Calculated properties

Within r²SCAN, TaZn2 in Fd-3m is found to have a nearest-neighbour spacing d(Zn–Zn) of 2.49 angstrom and a distance between the nearest tantalum and zinc atoms of 2.92 angstrom. Within r²SCAN, TlCuTeS3 in Cmcm is found to have a distance between the nearest copper and sulfur atoms of 2.29 angstrom, a distance between the nearest tellurium and sulfur atoms of 2.67 angstrom and a distance between the nearest thallium and sulfur atoms of 3.20 angstrom. Within r²SCAN, Gd1 O6 Pd1 Sb1 in P312, trigonal is found to have a distance between the nearest antimony and oxygen atoms of 1.99 angstrom, a distance between the nearest palladium and oxygen atoms of 2.00 angstrom and a distance between the nearest gadolinium and oxygen atoms of 2.33 angstrom. Within r²SCAN, Cu2 Pd8 Rh1 in C2/m, monoclinic is found to have a distance between the nearest rhodium and palladium atoms of 2.66 angstrom, a distance between the nearest palladium and copper atoms of 2.68 angstrom and a nearest-neighbour spacing d(Pd–Pd) of 2.70 angstrom. Within r2SCAN+rVV10, Au2 F8 Mg1 in C2/m, monoclinic is found to have a distance between the nearest gold and fluorine atoms of 1.91 angstrom and a distance between the nearest magnesium and fluorine atoms of 1.96 angstrom. Within r2SCAN+U, Cs1 Cu2 F4 in C2/c, monoclinic is found to have a distance between the nearest copper and fluorine atoms of 1.89 angstrom and a distance between the nearest cesium and fluorine atoms of 2.96 angstrom. Mg5 P4 Sr1 in P-3m1, trigonal was studied in r²SCAN, where its distance between the nearest magnesium and phosphorus atoms equals 2.55 angstrom and its distance between the nearest strontium and phosphorus atoms equals 3.12 angstrom. Ba1 F5 Fe1 in P21/c, monoclinic was studied in r2SCAN+U, where its distance between the nearest iron and fluorine atoms equals 1.90 angstrom and its distance between the nearest barium and fluorine atoms equals 2.65 angstrom. Cr3 Ga2 V3 in R32, rhombohedral was studied in r²SCAN, where its distance between the nearest vanadium and chromium atoms equals 2.41 angstrom and its distance between the nearest chromium and gallium atoms equals 2.65 angstrom. BaAgCmSe3 in Cmcm, orthorhombic was studied in r2SCAN+rVV10, where its distance between the nearest silver and selenium atoms equals 2.62 angstrom, its dNN(Cm–Se) equals 2.93 angstrom and its distance between the nearest barium and selenium atoms equals 3.23 angstrom. Ag1 Cu1 F6 Sn1 in P-31c, trigonal was studied in r²SCAN, where its distance between the nearest tin and fluorine atoms equals 1.99 angstrom, its distance between the nearest copper and fluorine atoms equals 2.22 angstrom and its distance between the nearest silver and fluorine atoms equals 2.47 angstrom. Ac1 N3 Na1 Nb1 in C2/c, monoclinic was studied in r²SCAN, where its distance between the nearest niobium and nitrogen atoms equals 1.98 angstrom, its distance between the nearest sodium and nitrogen atoms equals 2.35 angstrom and its distance between the nearest actinium and nitrogen atoms equals 2.76 angstrom.